Calculated properties

We ran PBEsol on KO2Tl [P63/mmc, No. 194] and found that its volume per atom is 15.6 Å3/atom.

When InS3Sc [P21/m, No. 11] (uniaxially strained by +0.75% along [010]) is calculated with r²SCAN+D3(BJ), the volume per atom is 24.5 Å3/atom.